Computed values

formula & symmetry & theory & result \\
\hline
In3Ir2Ag & P4/mmm & DFT-LDA & density of states within about 0.2 eV of the Fermi level 0.367 states/eV per atom \\
HfRhPt & Imm2, No. 44 & GGA-PBEsol & computed band gap 0.00 eV \\